substrate-free ZrO₂ film 6 cation layers thick, cut parallel to the (110) plane of the tetragonal P42/nmc crystal, 3.6 × 3.6 × 5.2 Å cell setting, -1.5% equibiaxial strain, adsorbate-free by r²SCAN+rVV10 (remark: this method missed its lab check; it may have no barrier to the lower form; only metastable) -> surface relaxation of the metal-layer spacing d_1,2 compared with the bulk crystal (first layer outermost, mean of both surfaces) 2.6 %, surface relaxation of the metal-layer spacing d_2,3 compared with the bulk crystal (first layer outermost, mean of both surfaces) 1.1 %, surface relaxation of the metal-layer spacing d_3,4 compared with the bulk crystal (first layer outermost, mean of both surfaces) 0.7 %
substrate-free HfO₂ film with a thickness of 6 cation layers, cut parallel to the (010) plane of the polar Pca21 crystal, P ∥ c, 2 × (O → 2 F) per face, 26 Å² cell by r²SCAN+rVV10 (remark: not checked against measurements) -> surface relaxation of the metal-layer spacing d_1,2 compared with the bulk crystal (first layer outermost, mean of both surfaces) 9.2 %, surface relaxation of the metal-layer spacing d_2,3 compared with the bulk crystal (first layer outermost, mean of both surfaces) -1.5 %, surface relaxation of the metal-layer spacing d_3,4 compared with the bulk crystal (first layer outermost, mean of both surfaces) 2.0 %
a free-standing (-101) film of 8 cation layers cut from monoclinic (P21/c) Hf0.5Zr0.5O2, Hf and Zr in alternate planes, with 3 × (O added as a peroxide) on each face per 35 Å² cell by r²SCAN+rVV10 (remark: not checked against measurements) -> surface relaxation of the metal-layer spacing d_1,2 compared with the bulk crystal (first layer outermost, mean of both surfaces) 4.0 %, surface relaxation of the metal-layer spacing d_2,3 compared with the bulk crystal (first layer outermost, mean of both surfaces) 0.9 %, surface relaxation of the metal-layer spacing d_3,4 compared with the bulk crystal (first layer outermost, mean of both surfaces) 0.2 %, surface relaxation of the metal-layer spacing d_4,5 compared with the bulk crystal (first layer outermost, mean of both surfaces) 0.4 %